Calculated properties

| Formula | Space group | System | Method | Remark | Surface energy σ [J m⁻²] |
|---|---|---|---|---|---|
| Pd2In | C2/m | (110) surface, 11.1 Å film | BLYP | doubtful: it includes the strain energy of another functional's geometry | 0.8 |
| orthorhombic YPd6Zn5 | Cmmm | (0 1 0) facet, 6.2 Å film | r2SCAN | - | 1.5 |